{"compound": "Al1 In1 S2 Se1", "space_group": "Cmc2_1, orthorhombic", "method": "r2SCAN+rVV10 shifted to the HSE06 gap", "refractive index n_a at 589 nm": 2.62, "refractive index along the b axis at 589 nm": 2.58, "refractive index for 589 nm light polarised parallel to the c-axis": 2.65}